Calculated properties

* La6IrCo (space group R-3), (10-10) surface, 5.9 Å film: PBEsol work function 2.65 eV
* AuAl(100) surface (space group Pnma, orthorhombic), film thickness 6.2 Å: HSE06 work function 4.32 eV
* LaIr4Ge6, (001)-oriented slab, thickness: approx. 9 Å, indexing: ordered cell, substitution: Pb for outermost Ge: HSE06 work function 4.14 eV
* Ti2Te(001) surface (space group C2/m, monoclinic), film thickness 9.4 Å: v2-sregTM work function 3.76 eV
* Ca2Pt2Cd (space group Immm), (010) surface, 11.6 Å film: PBEsol work function 3.48 eV
* Zr4ZnGaC2 (space group P-6m2), (11-20) surface, 6.6 Å film: r2SCAN work function 2.94 eV
* V8N(100) surface (space group P42/mnm, tetragonal), film thickness 4.3 Å: r²SCAN+rVV10 work function 4.70 eV
* CaLaZnIn, (110)-oriented slab, thickness ~8 Å, Ba replacing the outermost Ca atoms: PBEsol work function 2.75 eV
* Ti3MoGa2(110) surface (space group P4/mmm, tetragonal), film thickness 6.8 Å: HSEsol work function 4.65 eV
* NiZnAs(001) surface (space group P4/nmm, tetragonal), film thickness 22.1 Å: PBEsol work function 4.58 eV
* Co4ZnAl5(110) surface (space group P4/mmm, tetragonal), film thickness 4.0 Å: BEEF-vdW work function 4.86 eV
* YCuPb, (10-10)-oriented slab, with a thickness of about 8 Å: PBEsol work function 4.45 eV